First-principles data

Task: estimate the DFT-r2SCAN result for Li in bcc Mo at the Σ = 3 symmetric tilt boundary, GB plane (111), rotation axis [1-10] (0.69 nm² per solute atom) (remark: not checked against measurements).
Answer: ΔE_seg,FS from substitutional bulk Mo, minimum-energy site on either fracture surface, negative if bound -2.13 eV

Task: estimate the DFT-r2SCAN result for Mg at the coincidence interface of Mo(110) with Ta-terminated WC-type TaN(0001) (one solute atom per 1.05 nm², matched at 15:14 surface cells, rotated by 0.4°, TaN strained by 1.4% and -0.7%) (remark: not checked against measurements; an idealized interface, with no sites tried inside the TaN; the host has moments that may be an artifact).
Answer: E_seg^FS, solute from a bulk substitutional site in Mo to the TaN fracture surface (negative = binding) -1.62 eV